| formula | system | method | remark | result |
|---|---|---|---|---|
| freestanding HfO₂ membrane with (111) faces and 6 cation layers, derived from the monoclinic P21/c polymorph | bare, doped with 2 Al for Hf and 1 O vacancy per 49 Å² cell, dopants in the outermost cation layer | r2SCAN on r2SCAN+rVV10 geometries | not checked against measurements | solution energy (taking up corundum and giving off monoclinic HfO2) 0.604 eV per Al; change on doping in the vacuum-level step (face near the dopants minus far face) 0.25 eV |
| unsupported (101) thin film of I41/amd anatase TiO₂ with a thickness of 6 metal-atom layers | 2×1 cell, bare, doped with 2 Al for Ti and 1 O vacancy per 39 Å² cell, dopants in the second cation layer | r2SCAN+rVV10 | not checked against measurements | solution energy (taking up corundum and giving off rutile TiO2) 0.847 eV per Al; change on doping in the vacuum-level step (face near the dopants minus far face) 0.13 eV |
| freestanding ZrO₂ membrane with (1̄11) faces and 6 cation layers, derived from the monoclinic P21/c polymorph | with 2 H2O taken up on each face, doped with 1 Al for Zr and 1 interstitial H per 44 Å² cell, dopants in the second cation layer | one-shot HSE06 on r2SCAN+rVV10 orbitals and geometries | not checked against measurements | solution energy (taking up corundum and H2O and giving off monoclinic ZrO2) 1.136 eV per Al |
| unsupported (110) slab of rutile GeO₂ (space group P42/mnm) containing 6 cation layers | 2×1 cell, bare, doped with 2 Al for Ge and 1 O vacancy per 36 Å² cell, dopants in the second cation layer | r2SCAN+rVV10 | not checked against measurements | solution energy (taking up corundum and giving off rutile GeO2) 0.658 eV per Al; change on doping in the vacuum-level step (face near the dopants minus far face) -2.19 eV |